Simulation summary

At the rev-vdW-DF2//r²SCAN+rVV10 level, the etch step (*Si)(*SiH)2SiF + H2O(g) → (*SiH)2SiF(OH) + *SiH (H2O breaking the Si-Si back bond) on H/Si(110) at a coverage of one H on every top-layer Si atom (computational cell spanning 1.25 nm² in the surface plane) (remark: not checked against measurements) shows an initial-state adsorption energy Ead (negative for binding) of -0.22 eV and an energy of the product state with respect to the non-interacting reactants of -0.50 eV.